DFT results

Calculations on a (10$\bar{1}$1)-oriented surface of Ag$_3$Pt$_2$ (space group R$\bar{3}$m, No. 166) (9.6 Å thick layer) with HSE12s yield a calculated energy band gap of 0.0 eV.